Computed values

r²SCAN predicts that the (10-10) surface of Y3CuAl3Si2 (P-62m) (17.8 Å film) has a mean distance to the closest neighbouring atom of 2.694 Å, a slab thickness between the outermost nuclei of 16.73 Å and a minimum interatomic distance of 2.593 Å.

r²SCAN gives Pb substituting for As in La2Ir4AsP3 (P-4m2) (1 in 4) an energy of substitution of 2.97 eV.

r2SCAN+D3(BJ) gives Au2 Cu1 (P-62m) an electronic DOS in a window of about ±0.2 eV centered on the Fermi energy of 0.269 states/eV per atom.

LDA predicts that Co5 Fe3 Pd2 (P3m1) (remark: doubtful: it includes the strain energy of another functional's geometry) has a formation energy of 0.19 eV/atom.

AM05 predicts that neutral antisite Al on the Rh sublattice in Al5 Rh1 W2 (P4/mmm) (32-atom cell) has an electronic DOS in a window of about ±0.4 eV centered on the Fermi energy of 0.517 states/eV per atom.

PBEsol predicts that Br3 Cs1 Cu1 Fr3 (Amm2) has a Cs–neighbour distance averaged over the 6 closest atoms of 3.623 Å.

HSE06 predicts that the (001) facet of Al1 Au1 Ca1 Mg1 (C2/m) (7.6 Å film) (remark: doubtful: it includes the strain energy of another functional's geometry) has a γ_surf of 0.91 J m⁻².

HSE06 predicts that the (0001) facet of In3 Ir2 (P-3m1) (11.0 Å film) has an electronic DOS in a window of about ±0.2 eV centered on the Fermi energy of 0.453 states/eV per atom.